Computed values

1. ordered MgTe<sub>0.75</sub>S<sub>0.25</sub> (space group Cm): r²SCAN E<sub>form</sub> -1.17 eV per atom
2. CdRb<sub>2</sub>SnTe<sub>4</sub> (space group I-42m): PET-OMAD-S (machine-learned potential) E<sub>form</sub> -0.62 eV per atom
3. Cd<sub>2</sub>Cu<sub>2</sub>MgPtY<sub>3</sub> (space group Amm2): MS-B86bl E<sub>form</sub> -0.48 eV per atom
4. Si6Ge5C (space group P31m): PET-MAD-S 1.6 (machine-learned potential) E<sub>form</sub> 0.09 eV per atom
5. Be<sub>2</sub>MgP<sub>2</sub> (space group P-3m1): r2SCAN-L (remark: doubtful: it includes the strain energy of another functional's geometry) E<sub>form</sub> -0.54 eV per atom
6. Sr3Mg3CdLa (space group I4mm): r²SCAN E<sub>form</sub> -0.13 eV per atom
7. Nb<sub>2</sub>NiS<sub>6</sub> (space group C2/m), 2D sheet, 1L nanosheet: HSE (remark: doubtful: it includes the strain energy of another functional's geometry) E<sub>form</sub> -0.96 eV per atom
8. CuFeSb (space group P4/nmm): GGA-PBEsol E<sub>form</sub> 0.02 eV per atom
9. AgBiIn<sub>4</sub> (space group Pm): LDA (remark: doubtful: it includes the strain energy of another functional's geometry) E<sub>form</sub> 0.04 eV per atom
10. ScNbFeGe2 (space group C2/m): r²SCAN E<sub>form</sub> -0.43 eV per atom
11. AuBa<sub>3</sub>RhSr (space group Pmm2): r²SCAN E<sub>form</sub> -0.38 eV per atom
12. RuZnZr<sub>2</sub> (space group P4/mmm): GGA-PBEsol E<sub>form</sub> -0.44 eV per atom
13. Pb<sub>2</sub>Pd<sub>9</sub>Sn (space group P-3m1): GGA-PBEsol E<sub>form</sub> -0.39 eV per atom
14. SrRhGa3 (space group I4mm): r²SCAN E<sub>form</sub> -0.59 eV per atom
15. ordered Ga<sub>1.5</sub>Al<sub>0.5</sub>Se<sub>0.5</sub>Te<sub>2.5</sub> (space group Cm): PET-OMAD-S (machine-learned potential) E<sub>form</sub> -0.34 eV per atom
16. ordered PbSe<sub>0.25</sub>S<sub>0.75</sub> (space group Cmmm): SevenNet-0 (machine-learned potential) E<sub>form</sub> -0.55 eV per atom
17. CCuHf<sub>3</sub> (space group Cmcm): r2SCAN+SOC (remark: doubtful: it includes the strain energy of another functional's geometry) E<sub>form</sub> -0.58 eV per atom
18. CaO<sub>4</sub>Ti<sub>2</sub> (space group Cmcm): BEEF-vdW E<sub>form</sub> -3.01 eV per atom
19. Nb<sub>5</sub>Se<sub>4</sub> (space group I4/m): GGA-PBEsol E<sub>form</sub> -0.77 eV per atom
20. tetragonal AgCl<sub>2</sub>Cs: WC (remark: doubtful: it includes the strain energy of another functional's geometry) E<sub>form</sub> -1.24 eV per atom
21. GeMg<sub>4</sub>Rh<sub>5</sub> (space group P4/mmm): r²SCAN E<sub>form</sub> -0.53 eV per atom
22. ordered Sr<sub>0.5</sub>Ca<sub>1.5</sub>Al<sub>2</sub>O<sub>5</sub> (space group P1): r²SCAN E<sub>form</sub> -3.33 eV per atom
23. AgAlY (space group P-62m): GGA-PBEsol E<sub>form</sub> -0.46 eV per atom
24. Ca<sub>3</sub>CuIn<sub>3</sub>Si<sub>2</sub> (space group P-62m): r²SCAN E<sub>form</sub> -0.47 eV per atom
25. AsCsPRu<sub>2</sub> (space group Cmcm): SevenNet-0 (machine-learned potential) E<sub>form</sub> -0.52 eV per atom
26. ZnCd5SnO8 (space group Immm): SevenNet-l3i5 (machine-learned potential) E<sub>form</sub> -1.17 eV per atom
27. ordered Ga<sub>0.125</sub>Al<sub>0.875</sub>Sb (space group Pmm2): SevenNet-l3i5 (machine-learned potential) E<sub>form</sub> -0.17 eV per atom
28. Rh2Ag3AuZn6 (space group I4mm): r²SCAN E<sub>form</sub> -0.24 eV per atom
29. AuBa<sub>2</sub>O<sub>4</sub> (space group I4/mmm): HSE (remark: doubtful: it includes the strain energy of another functional's geometry) E<sub>form</sub> -1.55 eV per atom
30. Br<sub>4</sub>K<sub>2</sub>Sn (space group C2/m): r²SCAN E<sub>form</sub> -1.58 eV per atom
31. AsBa<sub>2</sub>GaSn (space group P2<sub>1</sub>/m): GGA-PBEsol E<sub>form</sub> -0.77 eV per atom
32. AuPdPtZn (space group I4/mmm): SG4 (remark: doubtful: it includes the strain energy of another functional's geometry) E<sub>form</sub> -0.31 eV per atom